First-principles data

According to r2SCAN + spin-orbit coupling, electrons in Ba2CaB6O12 (space group R-3) has a S (300 K, doping 1e+18 cm⁻³) of -423 uV/K, a S (300 K, doping 1e+19 cm⁻³) of -230 uV/K and a S (300 K, doping 1e+20 cm⁻³) of -78 uV/K. According to r2SCAN + spin-orbit coupling, electron transport in hafnium titanium platinum antimonide (Hf2TiPt4Sb4) (space group I-42m) (remark: The undoped crystal's own electrons and holes change the coefficient by 10 μV/K or more up to 10¹⁸ per cm³ at 900 K, and the second set's often at heavier doping and lower temperature too. Those values hang on the gap, and on giving electrons and holes the same relaxation time. HSE06 gives these bands a gap of 1.19 eV) has a S (300 K, doping 1e+18 cm⁻³) of -387 uV/K, a S (300 K, doping 1e+19 cm⁻³) of -200 uV/K, a S (300 K, doping 1e+20 cm⁻³) of -95 uV/K and a S (300 K, doping 1e+21 cm⁻³) of -83 uV/K.